DFT results

[Co(C2H7O7P2)(H2O)4]⁺ cation in water, octahedral, quartet, ligand bound by 2 phosphoryl O, protonated at alcohol O and phosphoryl O ×3; ligand, in any protonation state: 1-hydroxyethane-1,1-diphosphonate | ωB97M-V/SMD//B3LYP-D4 with no outer waters | intrinsic atomic orbital partial charge on cobalt: 1.43 e | intrinsic atomic orbital charge on the 1-hydroxyethane-1,1-diphosphonate ligand: -0.79 e | mean IAO partial charge on the H₂O ligands: 0.09 e | IAO charge on the most positive H: 0.444 e | spin population at the Co center: 2.80
HfAl2O5 with an amorphous structure, one He atom | transition-state theory on rev-vdW-DF2 on r2SCAN+rVV10 geometries (remark: not checked against measurements; a learned potential made the glass; uncertain by an order of magnitude or more; a real film may be far more permeable) | common logarithm of the infinite-dilution permeability in mol m⁻¹ s⁻¹ Pa⁻¹ at T = 25 °C (median of 5 supercells): -42.7 | common logarithm of the infinite-dilution permeability in mol m⁻¹ s⁻¹ Pa⁻¹ at T = 200 °C (median of 5 supercells): -31.8 | common logarithm of the infinite-dilution permeability in mol m⁻¹ s⁻¹ Pa⁻¹ at T = 400 °C (median of 5 supercells): -26.4
amorphous oxide with a metal composition of In:Ga:Zn = 1:1:4, In atom (bonded to 5 O; to 6 O without the defect; 3.58 Å from the defect) at an O vacancy holding one H (charge +1; as H on metal; the missing O was bonded to 4 Zn; nearest metals Zn at 2.0 Å, Zn at 2.0 Å, Zn at 2.0 Å, Zn at 3.0 Å and Zn at 3.4 Å) | HSE06 on r2SCAN geometries (remark: such values missed their lab check, which had only other elements; a learned potential made the glass) | ¹¹⁵In NMR quadrupolar coupling parameter C_Q: -197 MHz
Cu in Fm-3m, Cl on Cu's site at the extrinsic stacking fault on (111) | r2SCAN (remark: this method missed its lab check) | change in fault energy per 1% of sites, estimated for a dilute random solid solution: -11.8 mJ/m²
Si(111) with a single hydrogen atom chemisorbed on each first-layer silicon atom, etch step (*Si)2Si(OH)2 + H2O(g) → (*Si)Si(OH)3 + *SiH (H2O breaking the Si-Si back bond; once the site has reacted with 1 H2O), periodic slab with a lateral area of 1.15 nm² | r2SCAN+rVV10 (remark: its k-points omit Γ, so the gap may be too wide) | slab valence band maximum (VBM) including surface states, relative to vacuum, before reaction: -4.97 eV | slab conduction band minimum (CBM) including surface states, relative to vacuum, before reaction: -3.49 eV
fluorine transfer from adsorbed PF2 to the Si-terminated (10-11) surface of hexagonal MoSi2 to form adsorbed PF | rev-vdW-DF2 (remark: not checked against measurements; the surface itself rearranges) | reaction energy relative to isolated adsorbed species, without coadsorbate interactions: -0.39 eV
CoCp2 adsorbed on a free monolayer of h-BN, molecular adsorbate, areal density 0.74 nm⁻² | r2SCAN+rVV10 | net Bader charge of the adsorbate: 0.02 e | vacuum-level change caused by the adsorbate: -0.08 eV | absolute Hirshfeld spin moment of the adsorbate: 0.97 μ_B
P at the S site of monolayer GeS in its puckered, phosphorene-type phase (free-standing) | r2SCAN+rVV10 (remark: not checked against measurements) | formation energy when neutral (from black P and α-S): 1.74 eV
zinc-blende SiC, substitutional molybdenum on the silicon site, defect conc. 1E20/cm³, zero charge, 2 unpaired e⁻ | r2SCAN + T-matrix and Boltzmann transport (remark: this method missed its lab check; leaves out scattering by the defect's spin or reorientation; may not be converged in the phonon mesh) | lattice thermal conductivity reduction at room temperature: 56 % | increase in thermal resistivity at room temperature: 2.6 m K/kW
freestanding (10-10)-oriented film of wurtzite AlN (P63mc, 6 cation layers thick), 2×1 supercell, 3 HF adsorbed on each surface per 31 Å² cell | r2SCAN+rVV10 (remark: not checked against measurements) | interlayer relaxation between cation layers 1 and 2 relative to the bulk (numbered from the surface, averaged over both faces): 0.0 % | interlayer relaxation between cation layers 2 and 3 relative to the bulk (numbered from the surface, averaged over both faces): 0.0 % | interlayer relaxation between cation layers 3 and 4 relative to the bulk (numbered from the surface, averaged over both faces): 0.0 %
Al_Co substitutional defect at the Σ5 (310)[001] symmetric tilt GB in CoSi2 (fluorite), segregation site: most open Co, boundary area per solute atom = 0.89 nm² | r2SCAN (remark: not checked against measurements; the solute relaxes over 1 Å off that site) | E_seg relative to a substitutional site in bulk CoSi2 (negative if bound): -1.09 eV
a-In-Zn-O (cation ratio In:Zn = 2:1), O atom (bonded to 4 In; 3.55 Å from the defect) at interstitial H (charge -1; as a hydroxyl; nearest metals In at 2.5 Å, In at 2.8 Å, In at 2.8 Å, In at 3.1 Å and In at 3.4 Å) | LAK on r2SCAN geometries (remark: such values missed their lab check; a learned potential made the glass; metals trap two of the electrons, and in HSE06 such forms are almost never as stable as charge +1; includes a lasting rearrangement of the glass) | ¹⁷O quadrupolar coupling constant C_Q: -1.78 MHz
ZrSi2 (0 1 0) in Cmcm, #63, outer planes as cut: Si/Zr/Si2/Zr at depths of 0.0/0.8/2.9/5.0 Å, axes: 3.7 × 14.8 × 3.7 Å | rev-vdW-DF2 (remark: not checked against measurements) | work function: 4.41 eV [measured: ZrSi2 (Cmcm): work function = 3.9 eV (approximate mid-value of reported values)]
the reaction MoHCl4* → MoCl4* + H* on Mo(110) | RPBE//rev-vdW-DF2 (remark: this method puts whole depositions too far uphill) | reaction energy relative to isolated adsorbed species, without coadsorbate interactions: -1.22 eV
gaseous Si(OSiMe3)4 | PBE0-D3(BJ) | Si-O bond length (central atom to ligand): 1.616 Å | intrinsic atomic orbital charge on the central Si: 1.80 e | Q_Bader of the central Si: 3.30 e
beta-PdH, after r2SCAN structural relaxation | LAK + Boltzmann transport with a constant relaxation time (remark: the same calculation in r2SCAN missed its lab check on Hall coefficients for a constant mean free path; the lattice has imaginary phonons at 295 K in one or more functionals) | low-field ordinary Hall constant at 295 K (positive if hole-like): -0.689 ×10⁻¹⁰ m³/C